DFT results

SnY2F8 [C2/m] by DFT (r2SCAN) => occupation n_4d per Y atom 0.9, Y 4d-band center vs. VBM (occupied states) -3.54 eV, occupation n_5s per Sn atom 1.9, Sn 5s-band center vs. VBM (occupied states) -2.57 eV, occupation n_5p per Sn atom 0.6, Sn 5p-band center vs. VBM (occupied states) -3.56 eV
Ga2Ti7O6 [C2/m] by DFT (r2SCAN) => occupation n_4s per Ga atom 1.2, Ga 4s-band center vs. EF (occupied states) -7.21 eV, occupation n_4p per Ga atom 2.5, Ga 4p-band center vs. EF (occupied states) -3.00 eV, occupation n_3d per Ti atom 2.6, Ti 3d-band center vs. EF (occupied states) -2.94 eV
AuK3Rb2P2 [P6_3/mmc] by r2SCAN+rVV10 => occupation n_4p per Rb atom 6.0, Rb 4p-band center vs. VBM (occupied states) -12.43 eV, occupation n_3p per K atom 6.0, K 3p-band center vs. VBM (occupied states) -15.15 eV, occupation n_5d per Au atom 9.7, Au 5d-band center vs. VBM (occupied states) -4.18 eV
AlPbTeO6 [P-31c] by DFT (r2SCAN) => occupation n_5s per Te atom 0.7, Te 5s-band center vs. EF (occupied states) -10.50 eV, occupation n_5p per Te atom 1.3, Te 5p-band center vs. EF (occupied states) -6.35 eV, occupation n_2p per O atom 5.0, O 2p-band center vs. EF (occupied states) -3.67 eV
cubic ReO3 by DFT (r2SCAN) => occupation n_5d per Re atom 4.1, Re 5d-band center vs. EF (occupied states) -6.06 eV, occupation n_2p per O atom 4.8, O 2p-band center vs. EF (occupied states) -4.92 eV
GaZn3Pt4La2 [P-4m2] by DFT (r2SCAN) => occupation n_3d per Zn atom 9.9, Zn 3d-band center vs. EF (occupied states) -7.42 eV, occupation n_4s per Ga atom 1.3, Ga 4s-band center vs. EF (occupied states) -6.67 eV, occupation n_4p per Ga atom 2.3, Ga 4p-band center vs. EF (occupied states) -3.41 eV
MnZr5Sb3 [P-62m] by DFT (r2SCAN) => occupation n_4d per Zr atom 3.3, Zr 4d-band center vs. EF (occupied states) -1.97 eV, occupation n_3d per Mn atom 5.6, Mn 3d-band center vs. EF (occupied states) -2.82 eV, occupation n_5s per Sb atom 1.5, Sb 5s-band center vs. EF (occupied states) -10.31 eV
C12H6Br4O4S [C2/c] by r2SCAN+rVV10 => occupation n_2p per C atom 2.6, C 2p-band center vs. VBM (occupied states) -5.25 eV, occupation n_1s per H atom 0.5, H 1s-band center vs. VBM (occupied states) -6.65 eV, occupation n_2p per O atom 4.7, O 2p-band center vs. VBM (occupied states) -4.43 eV